Simulation summary

HSE06 with spin-orbit coupling run on thorium germanate (space group I4_1/amd, tetragonal) finished: calculated E_gap = 5.73 eV
Boltzmann transport with scattering in proportion to the density of states (r2SCAN's bands fitted to HSE06's, with spin-orbit coupling) run on chalcopyrite SnMgP2, temperature: 300, bands: hse06, doping: 18 finished: Seebeck coefficient at 300 K and an electron concentration of 10¹⁸ cm⁻³ with a scattering rate proportional to the density of states = -213 μV/K, Seebeck coefficient at 300 K and a hole concentration of 10¹⁸ cm⁻³ with a scattering rate proportional to the density of states = 354 μV/K
r²SCAN run on SrZnBr4 (space group I41/a), (001) surface finished: surface energy γ = 0.19 J m⁻²
r2SCAN+U+rVV10 run on Cu2PO4F (space group C2/c, monoclinic) finished: net magnetization = 0.00 μ_B/atom